Simulation summary

1. LiLa₂NbO₆ (space group P2₁/c), +1% biaxial strain in the (001) plane, other dimensions held: HISS calculated lowest direct band-gap energy E_dir 5.929 eV